First-principles data

Calculations on a hydrogen interstitial defect ($\mathrm{H_{i}}$) in LiMgAlSe$_3$ (Cc) with r²SCAN, against HSE06's band edges yield a defect donor level below the conduction band edge of 1.69 eV, an energy of the defect's acceptor level (E$_{VBM}$ = 0) of 2.17 eV, a min(E$_T$ − E$_V$, E$_C$ − E$_T$) for the deepest defect level of 1.69 eV and a formation energy of interstitial H⁺ with the Fermi level at the valence band maximum of -0.24 eV.
With r²SCAN+rVV10, against HSE06's band edges, we obtain for a chlorine interstitial defect ($\mathrm{Cl_{i}}$) in GaAlSb$_2$ (P$\bar{4}$m2) a defect donor level below the conduction band edge of 0.71 eV, an energy of the defect's acceptor level (E$_{VBM}$ = 0) of 0.39 eV and a min(E$_T$ − E$_V$, E$_C$ − E$_T$) for the deepest defect level of 0.39 eV.
Calculations on an aluminum interstitial defect ($\mathrm{Al_{i}}$) in clinoenstatite (MgSiO$_3$) with a hydrogen-like model (on r²SCAN's band mass) (remark: a hydrogen-like estimate) yield a defect donor level below the conduction band edge of 0.13 eV.
Calculations on a substitutional copper impurity at the hafnium site ($\mathrm{Cu_{Hf}}$) in Sr$_2$HfO$_4$ (P4$_2$/ncm) with r²SCAN, against HSE06's band edges yield a defect donor level below the conduction band edge of 4.68 eV, an energy of the defect's acceptor level (E$_{VBM}$ = 0) of 1.21 eV and a min(E$_T$ − E$_V$, E$_C$ − E$_T$) for the deepest defect level of 2.63 eV.